First-principles data

| Compound | Space group | Case | Theory | Distance between Fe and its nearest neighbor As in the +2 charge state [Å] | Distance between Fe and its nearest neighbor As in the +1 charge state [Å] | Distance between Fe and its nearest neighbor As in the 0 charge state [Å] |
|---|---|---|---|---|---|---|
| ordered In₀.₂₅Al₀.₇₅As | P4̄3m | iron interstitial, atomically ordered alloy | r2SCAN | 2.45 | 2.37 | 2.41 |